Simulation summary

Within HSE06, Zr₃TaC₂N₂ in R-3m (remark: doubtful: it includes the strain energy of another functional's geometry) is found to have a ΔHf of -1.4 eV per atom.